Calculations on the reaction RuO(chd)* → Ru(chd)* + O* on Ru(10-15) (chd: 1,3-cyclohexadiene) with RPBE//rev-vdW-DF2 yield an activation energy from the adsorbed reactant of 0.57 eV.